Computed values

Formula; Symmetry; System; Theory; Remark; Result
ordered Sc0.5Al0.5N; R3m, rhombohedral; -0.5% uniaxial strain along [1-100]; GGA-PBE; doubtful; electron band mass 1.86 mₑ
GaAl2As3; I-4m2; -; GGA-PBEsol; -; "a 4.026 angstrom; cell length c 17.02 angstrom; density 4.195 g/cm³; mean NN distance 2.461 angstrom"
zeta′-SnAu5; -; -; GGA-PBEsol; -; ρ0 × λ (∥ c) 15.41 10⁻¹⁶ Ω m²
Ru2Ge3; I4/mmm, tetragonal; -; r²SCAN; -; "electronic density of states near the Fermi level (within about 0.2 eV) 0.376 states/eV per atom; electron spin polarization in an energy window around EF 28.95 %; arithmetic mean of the Voigt and Reuss shear moduli 70.52 GPa; VRH-averaged elastic modulus E 185.9 GPa; elastic constant C11 268.4 GPa; elastic constant C12 147.2 GPa"